DFT results

With r2SCAN+rVV10, we obtain for the band of the bend of NH bonded to two Si (mixed with the torsion of NH2 bonded to Si; the 3rd highest in wavenumber of 3 such; one mode per cell) at the reacting site before the step N-HfCl3* + NH3 → N-HfCl2(NH2)* + HCl (earlier: HfCl4 binds at N-H and loses Cl as HCl) on β-Si3N4(0001) (NH2: 6.0 nm⁻², NH: 6.0 nm⁻²) (1.5 nm² cell) (remark: not checked against measurements) a surface-normal component of the infrared intensity per cell of 0.5 km/mol.
Calculations on the band of the bend of OH bonded to Si (mixed with the Si-O stretch of OH bonded to Si; motion of the slab's own bonds; one mode per cell) at the reacting site after the step Hf-O-H* + SiMe3(NMe2) → Hf-O-SiMe3* + HNMe2 (earlier: HfCl4 binds at O-H and loses Cl as HCl, then H2O replaces the grafted group's Cl with OH, releasing HCl (three times)) on α-cristobalite SiO2(101) with 4.9 single silanols per nm² (1.6 nm² cell) with rev-vdW-DF2 (remark: not checked against measurements; another conformer than in r2SCAN+rVV10; the product may have lower forms) yield a surface-normal component of the infrared intensity per cell of 110 km/mol.
Calculations on the band of the antisymmetric deformation of CH3 bonded to N (mixed with the antisymmetric deformation of CH3 bonded to C; the lower in wavenumber of 2 such; 3 modes per cell) at the reacting site after the step O-H* + Hf(NEtMe)4 → O-Hf(NEtMe)3* + HNEtMe on Si(100)-(2×1) surface made up of H–Si–Si–OH dimers with all OH groups on one side of the row (1.2 nm² cell) with DFT (PBEsol) (remark: not checked against measurements; the product may have lower forms) yield a surface-normal component of the infrared intensity per cell of 6.3 km/mol.
Calculations on the band of the symmetric Al-C stretch of CH3 bonded to Al (mixed with the rock of CH3 bonded to Al; one mode per cell) at the reacting site before the step O-H* + O-AlMe2* → (O)2AlMe* + CH4 (earlier: AlMe3 monomer binds at O-H and loses Me as CH4) on amorphous InGaZnO4 with 6.9 OH per nm² (1.2 nm² cell) with DFT (PBEsol) (remark: not checked against measurements; one small patch, and a learned potential made the glass; rough, from few k-points) yield a per-cell infrared absorption intensity summed over x and y in the surface plane of 71 km/mol.